Simulation summary

rhombohedral LaAlO3 (R-3c), N on O's site by HSE06 (remark: shallow levels aren't counted) -> highest stable charge state q_max 4 e, most negative stable charge state -1 e